compound; system; method; remark; average relative displacement of anions and cations on polarization reversal [Å]; effective anion charge averaged over the switching path [e]
polar orthorhombic (Pca21) HfO2 with Sc on 12.5% of the cation sites and compensating vacancies on 3.12% of the O sites; (001) film at +2% biaxial strain, one quasi-random Hf28Sc4O62 cell, uniform polarization reversal with oxygen crossing the cation planes, through Pbcm; r2SCAN+rVV10; includes an atom's hop to another site; 0.735; -2.07